## Si(111) with every top Si atom bearing a single Cl, etch step (*Si)2SiCl2 + F2(g) → (*Si)SiCl2F + *SiF (F2 breaking the Si-Si back bond; once the site has reacted with 1 Cl2), A = 1.15 nm² per surface cell
r2SCAN+rVV10 results
remark: an adsorbed atom starts beneath the surface; includes the strain of a crowded layer
ΔZPE_ads (before reaction): 0.01 eV